DFT results

We ran r²SCAN+rVV10 on substitutional defect Al_Se in an unsupported 2H-WSe$_2$ sheet one monolayer thick and found that its most stable charge state for E$_F$ at midgap is 0.00 e. When Co adatom on free-standing monolayer 2H-WS$_2$ is calculated with dielectric-dependent range-separated hybrid r²SCAN, the most stable charge state for E$_F$ at midgap is 1 e, the most positive thermodynamically stable charge is 1 e and the lower end of the range of stable charges is -1 e.